DFT results

We ran LDA on a 2D slab of monoclinic Se4SnTa [C2/m] (3L) (remark: doubtful) and found that its work function is 5.57 eV.
We ran r2SCAN on the (001) face of tetragonal Co4Ge6Mg [I-42m] (t_film = 12.9 Å) and found that its work function is 5.02 eV.
When the (100) face of tetragonal Ga2LaZr2 [I4/mmm] (t_film = 8.5 Å) is calculated with MGGAC, the work function is 3.43 eV.
When the (11-20) face of rhombohedral Co3Ni [R-3m] (t_film = 3.7 Å) is calculated with r2SCAN+rVV10, the work function is 4.34 eV.